B3LYP-D4/C-PCM predicts that the first transition state in the aqueous cleavage of the Si-Ge bond of SiH-Ge at a corner of a ten-atom cage cut from silicon and capped with H, as on a (111) face, with Si elsewhere (a cluster model of SiGe) by HF (3 further explicit waters, etchant at 1 mol/L, associative path; at this point: Si-F forms and H transfer) has a distance between the central Si and the leaving Ge of 2.625 Å, an absolute value of the imaginary frequency of 84 cm-1, a Si-F distance (forming bond) of 1.831 Å and an entering group–reaction centre–leaving group angle of 178 °.
B3LYP-D4/C-PCM predicts that the intermediate in the aqueous oxidation of the Si-Ge bond of Si(GeH3)(SiH3)(OH)-GeH3 (a cluster model of SiGe) by HO2⁻ (3 further explicit waters, etchant at 1 mol/L, multistep oxidation; at this point: adduct) has a distance between the central Si and the leaving Ge of 2.635 Å.
B3LYP-D4/C-PCM gives the second transition state in the aqueous cleavage of the Si-Ge bond of SiH2-Ge on an edge of a ten-atom cage cut from silicon and capped with H, as on a (100) face, with Si elsewhere (a cluster model of SiGe) by OH⁻ (3 further explicit waters, etchant at 1 mol/L, direct path with no adduct; at this point: H transfer) a distance between the central Si and the leaving Ge of 4.170 Å and an absolute value of the imaginary frequency of 1371 cm-1.
B3LYP-D4/C-PCM predicts that the reaction intermediate for oxidation of the Si-Ge bond in Si(OH)3-Ge(GeH3)3 (SiGe cluster) by aqueous H2O2 (3 further explicit waters, etchant at 1 mol/L, multistep oxidation; at this point: adduct) has a distance between the central Si and the leaving Ge of 2.427 Å.
B3LYP-D4/C-PCM gives the second transition state in the aqueous oxidation of the Si-Ge bond of SiH(GeH3)(OH)-GeH3 (a cluster model of SiGe) by H2O2 with F⁻ (3 further explicit waters, etchant at 1 mol/L, its parts already together, multistep oxidation; at this point: Ge-O forms, Si-Ge breaks, O-O breaks and 2 H transfers) a distance between the central Si and the leaving Ge of 2.563 Å and an absolute value of the imaginary frequency of 379 cm-1.
B3LYP-D4/C-PCM predicts that Int-1 of uncatalysed aqueous hydrolysis of Si–Ge in the SiGe model cluster SiF3–Ge(SiH3)3 (3 further explicit waters, in pure water, associative path; at this point: adduct) has a distance between the central Si and the leaving Ge of 2.395 Å, an internuclear separation R(Si–O) of the new bond of 1.694 Å and a new bond–leaving group bond angle of 123 °.
B3LYP-D4/C-PCM predicts that the first TS of the aqueous Si(GeH3)(OH)2-GeH3 + HF reaction (Si-Ge bond breaking, cluster model of SiGe) (4 further explicit waters, etchant at 1 mol/L, associative path; at this point: Si-F forms and 3 H transfers) has a distance between the central Si and the leaving Ge of 2.400 Å, an absolute value of the imaginary frequency of 245 cm-1, a Si-F distance (forming bond) of 1.973 Å and an entering group–reaction centre–leaving group angle of 83 °.
B3LYP-D4/C-PCM gives the second intermediate of Si–Ge bond scission in SiH(GeH3)(OH)–GeH3 (SiGe cluster model) by HF2⁻ plus NH4⁺ in aqueous solution (3 further explicit waters, etchant at 1 mol/L, its parts already together, associative path; at this point: with the bond broken and a new group on the center) a distance between the central Si and the leaving Ge of 4.295 Å, an internuclear separation R(Si–F) of the new bond of 1.634 Å and a new bond–leaving group bond angle of 96 °.
B3LYP-D4/C-PCM predicts that the third transition state in the aqueous oxidation of the Si-Ge bond of Si(GeH3)(OH)F-GeH3 (a cluster model of SiGe) by HO2⁻ (3 further explicit waters, etchant at 1 mol/L, multistep oxidation; at this point: Ge-O forms, O-O breaks and H transfer) has a distance between the central Si and the leaving Ge of 4.083 Å and an absolute value of the imaginary frequency of 524 cm-1.
B3LYP-D4/C-PCM gives the second transition state in the aqueous oxidation of the Si-Ge bond of SiH(GeH3)(OH)-GeH3 (a cluster model of SiGe) by peracetic acid with HF (3 further explicit waters, etchant at 1 mol/L, its parts already together, multistep oxidation; at this point: Ge-O forms, Si-Ge breaks, O-O breaks and 2 H transfers) a distance between the central Si and the leaving Ge of 2.483 Å and an absolute value of the imaginary frequency of 414 cm-1.
B3LYP-D4/C-PCM predicts that the transition state in the aqueous cleavage of the Si-Ge bond of Si(GeH3)(OH)2-GeH3 (a cluster model of SiGe) by HF (no further explicit waters, etchant at 1 mol/L, direct path with no adduct; at this point: Si-F forms, Si-Ge breaks and H transfer) has a distance between the central Si and the leaving Ge of 2.722 Å, an absolute value of the imaginary frequency of 1043 cm-1, a Si-F distance (forming bond) of 2.408 Å and an entering group–reaction centre–leaving group angle of 74 °.
B3LYP-D4/C-PCM gives the intermediate state in Si-Ge bond cleavage by F⁻(aq) in SiGe modeled as the cluster SiH2(GeH3)-GeH3 (no further explicit waters, etchant at 1 mol/L, associative path; at this point: adduct) a distance between the central Si and the leaving Ge of 2.604 Å, an internuclear separation R(Si–F) of the new bond of 1.768 Å and a new bond–leaving group bond angle of 177 °.
B3LYP-D4/C-PCM predicts that the third intermediate in breaking the Si-Ge bond of the SiGe model cluster SiF3-Ge(SiH3)3 with OH⁻ ions in water (3 further explicit waters, etchant at 1 mol/L, associative path; at this point: with the bond broken and a new group on the center) has a distance between the central Si and the leaving Ge of 4.265 Å.
B3LYP-D4/C-PCM predicts that the third transition state in the aqueous cleavage of the Si-Ge bond of SiH2(GeH3)-GeH3 (a cluster model of SiGe) by OH⁻ (4 further explicit waters, etchant at 1 mol/L, associative path; at this point: H transfer) has a distance between the central Si and the leaving Ge of 4.153 Å and an absolute value of the imaginary frequency of 1316 cm-1.
B3LYP-D4/C-PCM predicts that TS4 for the aqueous cleavage of the Si-Ge bond in the SiF3-Ge(GeH3)3 cluster model of SiGe by OH⁻ (3 further explicit waters, etchant at 1 mol/L, associative path; at this point: H transfer) has a distance between the central Si and the leaving Ge of 4.336 Å and an absolute value of the imaginary frequency of 292 cm-1.
B3LYP-D4/C-PCM gives the Si(GeH3)(OH)2-GeH3 SiGe cluster at the second transition state of aqueous H2O2 oxidation of its Si-Ge bond (6 further explicit waters, etchant at 1 mol/L, multistep oxidation; at this point: Ge-O forms, Si-Ge breaks, O-O breaks and 2 H transfers) a distance between the central Si and the leaving Ge of 2.509 Å and an absolute value of the imaginary frequency of 449 cm-1.
B3LYP-D4/C-PCM predicts that the third intermediate of the water etch of SiGe, for hydrolytic cleavage of the Si-Ge bond of the cluster Si(OH)3-Ge(GeH3)3 in aqueous solution (3 further explicit waters, in pure water, associative path; at this point: with the bond broken and a new group on the center) has a distance between the central Si and the leaving Ge of 4.192 Å.
B3LYP-D4/C-PCM predicts that the Si(GeH3)(OH)F-GeH3 SiGe cluster at the second transition state of aqueous H2O2 oxidation of its Si-Ge bond (3 further explicit waters, etchant at 1 mol/L, multistep oxidation; at this point: Ge-O forms, Si-Ge breaks, O-O breaks and H transfer) has a distance between the central Si and the leaving Ge of 2.503 Å and an absolute value of the imaginary frequency of 492 cm-1.
B3LYP-D4/C-PCM predicts that the second transition state in the aqueous oxidation of the Si-Ge bond of SiH2-Ge on an edge of a ten-atom cage cut from silicon and capped with H, as on a (100) face, with Si elsewhere (a cluster model of SiGe) by H2O2 (3 further explicit waters, etchant at 1 mol/L, multistep oxidation; at this point: Ge-O forms, Si-Ge breaks, O-O breaks and 2 H transfers) has a distance between the central Si and the leaving Ge of 2.560 Å and an absolute value of the imaginary frequency of 383 cm-1.
B3LYP-D4/C-PCM predicts that the transition state of the first step in aqueous-phase Si-Ge cleavage of the SiGe model compound Si(GeH3)(OH)2-GeH3 by H2O (2 further explicit waters, in pure water, associative path; at this point: Si-O forms) has a distance between the central Si and the leaving Ge of 2.456 Å, an absolute value of the imaginary frequency of 91 cm-1, a Si-O distance (forming bond) of 2.238 Å and an entering group–reaction centre–leaving group angle of 177 °.
B3LYP-D4/C-PCM predicts that the 2nd TS for Si-Ge cleavage with OH⁻(aq) as the etching species and the SiH2(GeH3)-GeH3 cluster standing in for SiGe (no further explicit waters, etchant at 1 mol/L, associative path; at this point: Si-Ge breaks) has a distance between the central Si and the leaving Ge of 2.856 Å and an absolute value of the imaginary frequency of 36 cm-1.